transition-state theory on r2SCAN+rVV10 run on NH2/NH-terminated amorphous Si3N4 (4.3 NH2/nm², 4.3 NH/nm²), (dimethylamino)dimethyl(3,3,3-trifluoropropyl)silane adsorbed, supercell area of 1.16 nm² (remark: not checked against measurements; one patch of a glass that a learned potential made; the slab has a lower form) finished: Arrhenius activation energy of molecular desorption (250 °C) = 0.79 eV, log10 of the prefactor of molecular desorption in s⁻¹ (250 °C) = 18.8, log10 of the rate constant of molecular desorption in s⁻¹ (150 °C) = 9.4, log10 of the rate constant of molecular desorption in s⁻¹ (250 °C) = 11.2, log10 of the rate constant of molecular desorption in s⁻¹ (350 °C) = 12.4
transition-state theory on HSE06-D3(BJ)//r2SCAN+rVV10 run on OH-covered Cu2O(100) (5.6 bridging OH per nm²), a model for native Cu oxide, bis(ethylcyclopentadienyl)ruthenium adsorbed on a full inhibitor layer of (dimethylamino)trimethylsilane (bound by SiMe3(NMe2) + H* → SiC3H9* + C2H7N; 2.8 per nm²), less one molecule per cell,, supercell area of 1.43 nm² (remark: not checked against measurements; with estimated vibrations) finished: Arrhenius activation energy of molecular desorption (250 °C) = 0.86 eV, log10 of the rate constant of molecular desorption in s⁻¹ (150 °C) = 8.0, log10 of the rate constant of molecular desorption in s⁻¹ (250 °C) = 10.0, log10 of the rate constant of molecular desorption in s⁻¹ (350 °C) = 11.3
transition-state theory on optB88-vdW//r2SCAN+rVV10 run on clean Ru(0001), bis(ethylcyclopentadienyl)ruthenium adsorbed on a full inhibitor layer of benzotriazole (bound by benzotriazole → C6H5N3*; 1.9 per nm²), less one molecule per cell,, supercell area of 1.57 nm² (remark: not checked against measurements; with estimated vibrations) finished: Arrhenius activation energy of molecular desorption (250 °C) = 1.48 eV, log10 of the rate constant of molecular desorption in s⁻¹ (150 °C) = 0.8, log10 of the rate constant of molecular desorption in s⁻¹ (250 °C) = 4.2, log10 of the rate constant of molecular desorption in s⁻¹ (350 °C) = 6.5
transition-state theory on r2SCAN+rVV10 run on bare TiN(100), MoOCl4 adsorbed on a full inhibitor layer of ethanol (bound by EtOH → C2H5O* + ½ H2; 6.7 per nm²), less one molecule per cell,, 1.78 nm² cell (remark: not checked against measurements; with estimated vibrations) finished: Arrhenius activation energy of molecular desorption (400 °C) = 3.12 eV, log10 of the prefactor of molecular desorption in s⁻¹ (400 °C) = 18.9, log10 of the rate constant of molecular desorption in s⁻¹ (250 °C) = -11.2, log10 of the rate constant of molecular desorption in s⁻¹ (400 °C) = -4.4, log10 of the rate constant of molecular desorption in s⁻¹ (550 °C) = -0.2
transition-state theory on r2SCAN+rVV10 run on clean W(110), trimethylaluminium adsorbed on a full inhibitor layer of butanethiol (bound by BuSH → C4H9* + S* + ½ H2; 2.7 per nm²), supercell area of 1.48 nm² (remark: not checked against measurements; with estimated vibrations) finished: Arrhenius activation energy of molecular desorption (250 °C) = 0.97 eV, log10 of the prefactor of molecular desorption in s⁻¹ (250 °C) = 19.3, log10 of the rate constant of molecular desorption in s⁻¹ (150 °C) = 7.7, log10 of the rate constant of molecular desorption in s⁻¹ (250 °C) = 9.9, log10 of the rate constant of molecular desorption in s⁻¹ (350 °C) = 11.4
transition-state theory on HSE06-D3(BJ)//r2SCAN+rVV10 run on amorphous HfO2 film surface with an areal OH density of 6.7/nm², methoxo(methyl)bis(methylcyclopentadienyl)hafnium adsorbed on a full inhibitor layer of acetic acid (bound by AcOH + OH* → C2H3O2* + H2O; 6.7 per nm²), supercell area of 1.19 nm² (remark: not checked against measurements; one patch of a glass that a learned potential made; with estimated vibrations) finished: Arrhenius activation energy of molecular desorption (250 °C) = 0.82 eV, log10 of the rate constant of molecular desorption in s⁻¹ (150 °C) = 9.0, log10 of the rate constant of molecular desorption in s⁻¹ (250 °C) = 10.9, log10 of the rate constant of molecular desorption in s⁻¹ (350 °C) = 12.1
transition-state theory on r2SCAN+rVV10 run on Mo native oxide, modeled as a-MoO3 with 4.1 OH/nm², tetrakis(dimethylamido)hafnium adsorbed on a full inhibitor layer of acetic acid (bound by AcOH + OH* → C2H3O2* + H2O; 4.1 per nm²), less one molecule per cell,, supercell area of 1.46 nm² (remark: not checked against measurements; a structure isn't fully relaxed; its electronic state is in doubt; one patch of a glass that a learned potential made; the reference layer relaxed to a lower form; with estimated vibrations) finished: Arrhenius activation energy of molecular desorption (250 °C) = 1.72 eV, log10 of the prefactor of molecular desorption in s⁻¹ (250 °C) = 20.4, log10 of the rate constant of molecular desorption in s⁻¹ (150 °C) = -0.1, log10 of the rate constant of molecular desorption in s⁻¹ (250 °C) = 3.9, log10 of the rate constant of molecular desorption in s⁻¹ (350 °C) = 6.5
transition-state theory on r2SCAN+rVV10 run on amorphous SiO2 film surface with an areal OH density of 4.1/nm², HfCl4 adsorbed on a full inhibitor layer of tris(dimethylamino)(methyl)silane (bound by SiMe(NMe2)3 + H* → SiC5H15N2* + C2H7N; 1.4 per nm²), less one molecule per cell,, supercell area of 1.45 nm² (remark: not checked against measurements; one patch of a glass that a learned potential made; the slab has a lower form; with estimated vibrations) finished: Arrhenius activation energy of molecular desorption (250 °C) = 1.48 eV, log10 of the prefactor of molecular desorption in s⁻¹ (250 °C) = 18.0, log10 of the rate constant of molecular desorption in s⁻¹ (150 °C) = 0.4, log10 of the rate constant of molecular desorption in s⁻¹ (250 °C) = 3.8, log10 of the rate constant of molecular desorption in s⁻¹ (350 °C) = 6.0
transition-state theory on r2SCAN+rVV10 run on amorphous Al2O3 film surface with an areal OH density of 7.2/nm², MoO2Cl2 adsorbed on a full inhibitor layer of tris(dimethylamino)(methyl)silane (bound by SiMe(NMe2)3 + H* → SiC5H15N2* + C2H7N; 1.8 per nm²), supercell area of 1.11 nm² (remark: not checked against measurements; one patch of a glass that a learned potential made; the slab has a lower form; with estimated vibrations) finished: Arrhenius activation energy of molecular desorption (400 °C) = 1.23 eV, log10 of the prefactor of molecular desorption in s⁻¹ (400 °C) = 18.0, log10 of the rate constant of molecular desorption in s⁻¹ (250 °C) = 6.1, log10 of the rate constant of molecular desorption in s⁻¹ (400 °C) = 8.8, log10 of the rate constant of molecular desorption in s⁻¹ (550 °C) = 10.5
transition-state theory on r2SCAN+rVV10 run on bare Mo(110), MoO2Br2 adsorbed on a full inhibitor layer of aniline (bound by aniline → C6H6N* + ½ H2; 2.6 per nm²), 1.54 nm² cell (remark: not checked against measurements; the adsorbed precursor has a lower state, perhaps behind a barrier; the inhibitors move aside, over an unknown barrier; with estimated vibrations) finished: Arrhenius activation energy of molecular desorption (400 °C) = 1.29 eV, log10 of the prefactor of molecular desorption in s⁻¹ (400 °C) = 18.2, log10 of the rate constant of molecular desorption in s⁻¹ (250 °C) = 5.8, log10 of the rate constant of molecular desorption in s⁻¹ (400 °C) = 8.6, log10 of the rate constant of molecular desorption in s⁻¹ (550 °C) = 10.3
transition-state theory on r2SCAN+rVV10 run on clean Cu(111), bis(ethylcyclopentadienyl)ruthenium adsorbed on a full inhibitor layer of acetic acid (bound by AcOH → C2H3O2* + ½ H2; 6.7 per nm²), less one molecule per cell,, supercell area of 1.48 nm² (remark: not checked against measurements; with estimated vibrations) finished: Arrhenius activation energy of molecular desorption (250 °C) = 0.63 eV, log10 of the prefactor of molecular desorption in s⁻¹ (250 °C) = 18.2, log10 of the rate constant of molecular desorption in s⁻¹ (150 °C) = 10.7, log10 of the rate constant of molecular desorption in s⁻¹ (250 °C) = 12.2
transition-state theory on ωB97M-V//r2SCAN+rVV10 run on a-Si2N2O with mixed termination (1.7 NH2 + 3.4 OH + 3.4 NH per nm²), (cyclopentadienyl)tris(dimethylamido)hafnium adsorbed, supercell area of 1.18 nm² (remark: not checked against measurements; one patch of a glass that a learned potential made; the slab has a lower form) finished: Arrhenius activation energy of molecular desorption (250 °C) = 0.93 eV, log10 of the rate constant of molecular desorption in s⁻¹ (150 °C) = 8.3, log10 of the rate constant of molecular desorption in s⁻¹ (250 °C) = 10.5, log10 of the rate constant of molecular desorption in s⁻¹ (350 °C) = 11.9, log10 of the rate constant of molecular desorption in s⁻¹ (450 °C) = 12.9
transition-state theory on HSE06-D3(BJ)//r2SCAN+rVV10 run on amorphous TiO2 film surface with an areal OH density of 4.1/nm², acetylacetone (enol) adsorbed, supercell area of 1.46 nm² (remark: not checked against measurements; one patch of a glass that a learned potential made) finished: Arrhenius activation energy of molecular desorption (250 °C) = 1.09 eV, log10 of the rate constant of molecular desorption in s⁻¹ (150 °C) = 5.5, log10 of the rate constant of molecular desorption in s⁻¹ (250 °C) = 8.0, log10 of the rate constant of molecular desorption in s⁻¹ (350 °C) = 9.7, log10 of the rate constant of molecular desorption in s⁻¹ (450 °C) = 10.8
transition-state theory on rev-vdW-DF2//r2SCAN+rVV10 run on hydroxylated m-ZrO2(-111) with 4.5 × 10¹⁴ bridging OH/cm², dimethylbis(methylcyclopentadienyl)hafnium adsorbed, supercell area of 1.33 nm² (remark: not checked against measurements) finished: Arrhenius activation energy of molecular desorption (250 °C) = 0.81 eV, log10 of the rate constant of molecular desorption in s⁻¹ (150 °C) = 8.2, log10 of the rate constant of molecular desorption in s⁻¹ (250 °C) = 10.1, log10 of the rate constant of molecular desorption in s⁻¹ (350 °C) = 11.3, log10 of the rate constant of molecular desorption in s⁻¹ (450 °C) = 12.2
transition-state theory on HSE06-D3(BJ)//r2SCAN+rVV10 run on (2×1)-reconstructed Si(100) with each dimer capped by one OH and one H (OH groups all on the same side of the row), MoO2Cl2 adsorbed, supercell area of 1.18 nm² (remark: not checked against measurements) finished: Arrhenius activation energy of molecular desorption (250 °C) = 0.94 eV, log10 of the rate constant of molecular desorption in s⁻¹ (150 °C) = 6.8, log10 of the rate constant of molecular desorption in s⁻¹ (250 °C) = 9.0, log10 of the rate constant of molecular desorption in s⁻¹ (350 °C) = 10.4, log10 of the rate constant of molecular desorption in s⁻¹ (450 °C) = 11.5
transition-state theory on optB88-vdW//r2SCAN+rVV10 run on AlN(0001) with 75% of the surface Al atoms bearing NH2 and 25% bearing NH3, bis(acetylacetonato)dicarbonylruthenium adsorbed, supercell area of 1.00 nm² (remark: not checked against measurements; crowded by its periodic images; the polar slab has an unscreened field) finished: Arrhenius activation energy of molecular desorption (250 °C) = 0.84 eV, log10 of the rate constant of molecular desorption in s⁻¹ (150 °C) = 9.1, log10 of the rate constant of molecular desorption in s⁻¹ (250 °C) = 11.1, log10 of the rate constant of molecular desorption in s⁻¹ (350 °C) = 12.4